Computed values

We ran r²SCAN+rVV10 on CsAl<sub>5</sub>Sb<sub>4</sub>Te<sub>2</sub> (I-4m2) and found that its D<sub>calc</sub> is 4.42 g cm⁻³, its energy above the lowest-energy combination of other phases is 21 meV atom⁻¹ and its E<sub>coh</sub> is 3.43 eV atom⁻¹. We ran DFT-r2SCAN on CoAlF6 (Fm-3m) and found that its D<sub>calc</sub> is 3.26 g cm⁻³, its energy above the lowest-energy combination of other phases is 49 meV atom⁻¹ and its E<sub>coh</sub> is 4.66 eV atom⁻¹. We ran DFT-r2SCAN on Mo11N16 (R-3m) and found that its D<sub>calc</sub> is 7.90 g cm⁻³, its E<sub>coh</sub> is 5.60 eV atom⁻¹ and its density of states at the Fermi energy is 0.29 per eV per atom. When the silver aluminum carbide Ag<sub>2</sub>Al<sub>3</sub>C (P-3m1) is calculated with DFT-r2SCAN, the D<sub>calc</sub> is 5.83 g cm⁻³, the energy above the lowest-energy combination of other phases is 119 meV atom⁻¹, the E<sub>coh</sub> is 4.02 eV atom⁻¹ and the density of states at the Fermi energy is 0.25 per eV per atom. We ran rev-vdW-DF2 on the titanium niobium molybdenum oxide TiNb<sub>2</sub>MoO<sub>10</sub> (P2/m) and found that its D<sub>calc</sub> is 4.25 g cm⁻³. When the lead hafnium oxide Pb<sub>3</sub>HfO<sub>8</sub> (P2/c) is calculated with DFT-r2SCAN, the D<sub>calc</sub> is 9.64 g cm⁻³, the energy above the lowest-energy combination of other phases is 14 meV atom⁻¹ and the E<sub>coh</sub> is 4.79 eV atom⁻¹. We ran DFT-r2SCAN on the barium yttrium copper telluride BaYCuTe<sub>3</sub> (Cmcm) and found that its D<sub>calc</sub> is 5.90 g cm⁻³, its energy above the lowest-energy combination of other phases is -29 meV atom⁻¹ and its E<sub>coh</sub> is 4.29 eV atom⁻¹. We ran r²SCAN+D4 on La3GeTe2 (P-3m1) and found that its D<sub>calc</sub> is 6.22 g cm⁻³, its energy above the lowest-energy combination of other phases is 40 meV atom⁻¹ and its density of states at the Fermi energy is 0.30 per eV per atom. When the cesium rubidium platinum telluride Cs<sub>5</sub>RbPtTe<sub>2</sub> (Pnma) is calculated with r²SCAN+rVV10, the D<sub>calc</sub> is 4.88 g cm⁻³, the energy above the lowest-energy combination of other phases is 19 meV atom⁻¹ and the E<sub>coh</sub> is 2.62 eV atom⁻¹. We ran r²SCAN+rVV10 on the potassium yttrium niobium chloride KYNb<sub>3</sub>Cl<sub>13</sub> (P3) and found that its D<sub>calc</sub> is 3.22 g cm⁻³, its energy above the lowest-energy combination of other phases is 12 meV atom⁻¹ and its E<sub>coh</sub> is 4.33 eV atom⁻¹. When SnGeCl<sub>2</sub>F<sub>4</sub> (Cm) is calculated with optB86b-vdW, the D<sub>calc</sub> is 4.00 g cm⁻³ and the energy above the lowest-energy combination of other phases is 62 meV atom⁻¹. We ran r²SCAN+rVV10 on CdZnTe2 (I-42d) and found that its D<sub>calc</sub> is 5.77 g cm⁻³, its energy above the lowest-energy combination of other phases is 4 meV atom⁻¹ and its E<sub>coh</sub> is 2.53 eV atom⁻¹. When Mg12Cu2Zn7 (P-3) is calculated with DFT-r2SCAN, the D<sub>calc</sub> is 3.91 g cm⁻³, the energy above the lowest-energy combination of other phases is 74 meV atom⁻¹, the E<sub>coh</sub> is 1.89 eV atom⁻¹ and the density of states at the Fermi energy is 0.32 per eV per atom. When CaCdSi<sub>2</sub>P<sub>4</sub> (Pc) is calculated with DFT-r2SCAN, the D<sub>calc</sub> is 3.11 g cm⁻³, the energy above the lowest-energy combination of other phases is 77 meV atom⁻¹ and the E<sub>coh</sub> is 3.74 eV atom⁻¹. When LiGaSiTeS<sub>3</sub> (P1) is calculated with DFT-r2SCAN, the D<sub>calc</sub> is 3.31 g cm⁻³, the energy above the lowest-energy combination of other phases is 45 meV atom⁻¹ and the E<sub>coh</sub> is 3.72 eV atom⁻¹. We ran DFT-r2SCAN on Li2Mg12ScInS16 (P4/mmm) and found that its D<sub>calc</sub> is 2.86 g cm⁻³ and its E<sub>coh</sub> is 4.06 eV atom⁻¹. When CaCu<sub>16</sub>In<sub>8</sub>B<sub>7</sub>Se<sub>31</sub>Br (P1) is calculated with r²SCANh, the D<sub>calc</sub> is 5.61 g cm⁻³ and the energy above the lowest-energy combination of other phases is 64 meV atom⁻¹. When the indium gallium arsenide In<sub>2</sub>GaAs<sub>3</sub> (Imm2) is calculated with DFT-r2SCAN, the D<sub>calc</sub> is 5.48 g cm⁻³, the energy above the lowest-energy combination of other phases is 14 meV atom⁻¹ and the E<sub>coh</sub> is 3.11 eV atom⁻¹. We ran r²SCAN+rVV10 on EuMg<sub>3</sub>(BF<sub>4</sub>)<sub>8</sub> (P-1) and found that its D<sub>calc</sub> is 3.07 g cm⁻³ and its E<sub>coh</sub> is 5.30 eV atom⁻¹. We ran DFT-r2SCAN on BePo (P6<sub>3</sub>mc) and found that its D<sub>calc</sub> is 7.16 g cm⁻³, its energy above the lowest-energy combination of other phases is 6 meV atom⁻¹ and its E<sub>coh</sub> is 3.11 eV atom⁻¹. Experimentally, BePo (sphalerite, F-43m) has a density of 7.3 g/cm³. When SnSi<sub>2</sub>P<sub>3</sub> (P4/m) is calculated with DFT-r2SCAN, the D<sub>calc</sub> is 2.45 g cm⁻³, the energy above the lowest-energy combination of other phases is 58 meV atom⁻¹ and the E<sub>coh</sub> is 3.87 eV atom⁻¹. When intermetallic Sc<sub>2</sub>CuAgSn<sub>2</sub> (P-4m2) is calculated with DFT-r2SCAN, the D<sub>calc</sub> is 6.49 g cm⁻³, the E<sub>coh</sub> is 4.09 eV atom⁻¹ and the density of states at the Fermi energy is 0.134 per eV per atom. We ran DFT-r2SCAN on Hf<sub>5</sub>Ta<sub>2</sub>C<sub>6</sub>O<sub>2</sub> (R-3m) and found that its D<sub>calc</sub> is 12.43 g cm⁻³, its energy above the lowest-energy combination of other phases is 69 meV atom⁻¹ and its density of states at the Fermi energy is 0.18 per eV per atom. We ran DFT-r2SCAN on Al₂GaInN₄ (#121) and found that its D<sub>calc</sub> is 5.18 g cm⁻³, its energy above the lowest-energy combination of other phases is 54 meV atom⁻¹ and its E<sub>coh</sub> is 4.90 eV atom⁻¹. We ran DFT-r2SCAN on the silver indium oxide Ag<sub>8</sub>In<sub>3</sub>O<sub>6</sub> (P-3) and found that its D<sub>calc</sub> is 8.70 g cm⁻³, its energy above the lowest-energy combination of other phases is 56 meV atom⁻¹, its E<sub>coh</sub> is 3.60 eV atom⁻¹ and its density of states at the Fermi energy is 0.09 per eV per atom. We ran DFT-r2SCAN on intermetallic WRe<sub>2</sub>Co (Cmcm) and found that its D<sub>calc</sub> is 18.33 g cm⁻³, its energy above the lowest-energy combination of other phases is 135 meV atom⁻¹, its E<sub>coh</sub> is 6.82 eV atom⁻¹ and its density of states at the Fermi energy is 1.01 per eV per atom. When B<sub>2</sub>CS (I-42d) is calculated with DFT-r2SCAN, the D<sub>calc</sub> is 3.09 g cm⁻³, the energy above the lowest-energy combination of other phases is 78 meV atom⁻¹ and the E<sub>coh</sub> is 5.94 eV atom⁻¹. We ran DFT-r2SCAN on CuAl<sub>2</sub>PN<sub>4</sub> (Pmn2<sub>1</sub>) and found that its D<sub>calc</sub> is 4.23 g cm⁻³, its energy above the lowest-energy combination of other phases is -43 meV atom⁻¹ and its E<sub>coh</sub> is 5.20 eV atom⁻¹. When tetragonal Tm<sub>2</sub>Ge<sub>2</sub>O<sub>7</sub> is calculated with DFT-HSE06, the D<sub>calc</sub> is 7.11 g cm⁻³ and the energy above the lowest-energy combination of other phases is -43 meV atom⁻¹. When the chromium rhenium carbide CrRe<sub>3</sub>C<sub>2</sub> (P-6m2) (spin-unpolarized) is calculated with DFT-r2SCAN, the D<sub>calc</sub> is 15.96 g cm⁻³, the E<sub>coh</sub> is 6.91 eV atom⁻¹ and the density of states at the Fermi energy is 0.353 per eV per atom. We ran r²SCAN+rVV10 on Th<sub>3</sub>C<sub>4</sub>As (I-42m) and found that its D<sub>calc</sub> is 8.88 g cm⁻³, its energy above the lowest-energy combination of other phases is 148 meV atom⁻¹, its E<sub>coh</sub> is 7.20 eV atom⁻¹ and its density of states at the Fermi energy is 0.61 per eV per atom. When LiAg<sub>2</sub>SbS<sub>4</sub> (I-4) is calculated with r²SCAN+rVV10, the D<sub>calc</sub> is 4.29 g cm⁻³, the energy above the lowest-energy combination of other phases is 22 meV atom⁻¹ and the E<sub>coh</sub> is 3.32 eV atom⁻¹.